First-principles data

Formula & Symmetry & Case & Theory & DOS at EF [states/(eV atom)] \\
\hline
TiSi2 & Fddd & randomly placed Mg atoms on Ti sites, 2.9 per 100 lattice sites, or 9% of the Ti sites & r2SCAN on PBEsol geometries & 0.34 \\